DFT results

Formula  Case  Method  Remark  Change in apparent activation energy relative to the clean surface, both measured from the gas phase [eV]
reaction Ru(cymene)(tmm)* → Ru(CH2C(CH)CH2)(cymene)* + H* on Ru(0001) precovered with 7.5 NH per nm²  1.59 nm² cell, cymene: p-cymene, tmm: trimethylenemethane  RPBE//rev-vdW-DF2  the layer has a lower arrangement that the search missed; the clean surface's value is doubtful; it binds differently on the clean surface  1.12
CH2CHCH2 loss from Ir(CH2CHCH2)3* to give Ir(CH2CHCH2)2* and CH2CHCH2* on Ir(111) with a pre-existing adlayer of 3.1 CH2CHCH2 per nm²  1.61 nm² cell  r2SCAN+rVV10//rev-vdW-DF2  the same calculation in rev-vdW-DF2 missed its lab check on clean surfaces' barriers; the clean surface's value is doubtful; it binds differently on the clean surface  1.05